DFT results

## CdZn5Se4TeS [P3]
HSE06 results
remark: doubtful: it includes the strain energy of another functional's geometry
CdZn5Se4Te2–CdZn5Se4S2 mixing energy (P31m endmembers as reference): -1.560 meV/atom